Calculated properties

orthorhombic ordered WS₁.₅Se₀.₅ [Pmm2], -1% uniaxial strain along [001]
functional: PET-OMAD-S+D3(BJ) (machine-learned potential)
remark: without LO-TO splitting
highest-frequency Γ mode without LO–TO splitting: 432 cm^-1

NaInH4 [R-3m]
functional: PET-MAD-S 1.6 (machine-learned potential)
remark: without LO-TO splitting
highest-frequency Γ mode without LO–TO splitting: 1385 cm^-1